Calculated properties

At the HSE06 hybrid DFT level, tetragonal FLaO₆Rb₂Ti₂ (space group I4/mmm) shows a calculated direct band gap of 4.43 eV, a calculated band gap in the presence of spin-orbit coupling of 4.00 eV, a ρ_calc of 5.02 g/cm³ and a decomposition energy (negative if stable) of 27 meV/atom. At the r2SCAN meta-GGA level, the (010) surface of PdHf7O16 (space group Cc) (remark: perhaps lowered by a distortion) shows a surface formation energy of 1.6 J/m^2. According to HSE06 hybrid DFT, tetragonal Ba₁₃Hg₂Te₁₃ (space group I4/mmm) has a calculated direct band gap of 1.95 eV. According to r2SCAN meta-GGA, orthorhombic Ni₃Rh₂(015) surface (space group Immm) has a workfunction of 4.9 eV. According to r2SCAN meta-GGA, tetragonal Ge₂Ni₅Si (space group I4/mmm) has a net magnetic moment μ of 0.0 Bohr magnetons per atom. According to r2SCAN meta-GGA, tetragonal CoGa₅Tm(113) surface (space group P4/mmm) (no spin) has a workfunction of 4.2 eV. According to r2SCAN meta-GGA, monoclinic Ni₂ThY₂ (space group C2/m) has a net magnetic moment μ of 0.1 Bohr magnetons per atom. According to r2SCAN meta-GGA, triclinic Ca₄Co₅Fe₃O₂₄Sr₄ (space group P1) has a V/N of 11 A^3/atom. According to r2SCAN meta-GGA, triclinic Al₁₃Ga₈Li₈Mg₂N₃₁SiSr₈ (space group P1) has a formation energy from the elements of -1.1 eV per atom. At the r2SCAN meta-GGA level, cubic AgCu₄Hf (space group F4̄3m) shows a V/N of 14 A^3/atom. At the r2SCAN+rVV10 level, monoclinic GaO₈Ti₂V (space group Pc) shows a V/N of 10 A^3/atom. At the r2SCAN+U level, monoclinic Cu₂La₂O₅ (space group Pm) shows a net magnetic moment μ of 0.0 Bohr magnetons per atom. According to r2SCAN meta-GGA, CsKAgNbS4 (space group C2/c) (remark: or more) has a mh* along the heaviest direction of 50 m₀. At the r2SCAN meta-GGA level, tetragonal Al₂Cd₂Hg₂Ni₆Zn₃ (space group I4/mmm) shows a formation energy from the elements of -0.3 eV per atom. At the r2SCAN+rVV10 level, RbGa4Ge (space group Pmn21) shows a formation energy from the elements of 0.0 eV per atom. According to r2SCAN+rVV10, tetragonal Ca₂HgN₂ (space group I4/mmm) has a bulk modulus B of 88 GPa. At the DFT (PBEsol) level, hexagonal Al₆BeC₇Nb₁₄ (space group P6₃/m) shows a net magnetic moment μ of 0.0 Bohr magnetons per atom. At the r2SCAN meta-GGA level, orthorhombic Ce₇O₂₄Pa₂Pt₂Y₂ (space group Immm) shows a net magnetic moment μ of 0.0 Bohr magnetons per atom. According to r2SCAN meta-GGA, NiCuGe2 (space group Pmma) has a G-modulus of 45 GPa and an E-modulus of 120 GPa. At the HSE06 hybrid DFT level, rhombohedral Mg₁₅O₁₉Zn₄ (space group R3̄) shows a calculated band gap of 5.1 eV. According to DFT (PBEsol), the (210) surface of HfZr2Ge (space group P42/n) has a surface formation energy of 2.0 J/m^2. According to r2SCAN meta-GGA, orthorhombic As₂Sc₃Se (space group Immm) has a G-modulus of 63 GPa and an E-modulus of 152 GPa. According to r2SCAN+U, monoclinic Ca₁₄H₂O₃₉Ti₁₃ (space group Pm) has a ρ_calc of 3.80 g/cm³ and a decomposition energy (negative if stable) of 32 meV/atom. At the r2SCAN meta-GGA level, VCoGe (space group Pnma) shows a max. atomic moment of 1.51 Bohr magnetons, a volume magnetization μ0M of 0.00 T, an abs((N_↑ − N_↓)/(N_↑ + N_↓)) at EF of 0.00 % and a min(E_non-FM) − EFM of -36 meV per magnetic atom.